Calculated properties

amorphous form of InGaZnO4, O atom (bonded to 2 In and 1 Zn at 1.90 to 2.19 Å), quenched, defect-free, sample ID 2 | HSE06 on r2SCAN geometries (remark: such values missed their lab check; a learned potential made the glass) | ¹⁷O C_Q 4.00 MHz